{"formula": "Pt3MoP5", "sg": "P-3, trigonal", "xc": "r²SCAN+rVV10", "heat of formation [eV atom⁻¹]": -0.4}
{"formula": "In2MnZnCu2O6", "sg": "Pm, monoclinic", "xc": "r²SCAN+U", "B_0 [GPa]": 136}
{"formula": "Sr5Sn2Ge", "sg": "I4/mcm", "xc": "r2SCAN meta-GGA", "remark": "the magnetic order is undecided", "maximum local magnetic moment [μB]": 0.07, "net magnetization [T]": 0.01, "magnitude of the spin polarisation of the Fermi-level density of states [%]": 30}
{"formula": "Co3Ga4", "sg": "P4/mmm", "case": "(201) surface", "xc": "r2SCAN meta-GGA", "WF [eV]": 4.8}
{"formula": "GeSb2Se6", "sg": "P21/c, monoclinic", "case": "NM calculation", "xc": "r²SCAN+rVV10", "calculated density [g/cm^3]": 4.48, "cohesive energy [eV atom⁻¹]": 3.05}
{"formula": "Al2Se5", "sg": "C2, monoclinic", "xc": "the learned potential PET-MAD, at its own relaxed structure and not DFT's", "equilibrium volume predicted by a machine-learned interatomic potential [Å3/atom]": 23.58, "formation energy from a machine learning potential at its own optimized geometries [eV atom⁻¹]": -0.629, "machine-learned force field energy above the hull of competing phases at MLFF-optimised geometries [meV atom⁻¹]": 95}
{"formula": "Mg4Si2O7(OH)2·H2O", "sg": "Cm, monoclinic", "xc": "r²SCAN+rVV10", "elastic shear modulus [GPa]": 26, "Young modulus [GPa]": 70}
{"formula": "MgAl2O4", "sg": "I-42d", "xc": "r2SCAN meta-GGA", "calculated density [g/cm^3]": 3.06, "energy above the convex hull of competing phases [meV atom⁻¹]": 89, "cohesive energy [eV atom⁻¹]": 6.06, "expt.": "MgAl2O4 (Fd-3m): cohesive energy 6.101 eV per atom; MgAl2O4 (spinel, Fd-3m): density 3.6 g/cm³ (296 K)"}